[r2SCAN with HSE06 band edges] ScAl3C3 (P63/mmc), C on Al's site, site 2c at 1/3 2/3 0.25 (remark: further charges may be stable): transition level above valence band (+1/0) = 0.74 eV, transition level below conduction band (+1/0) = 0.00 eV
[r2SCAN+rVV10] orthorhombic tin selenide (Pnma, No. 62), (011) surface plane, Se-terminated, with Sn beneath: surface energy = 0.47 J/m2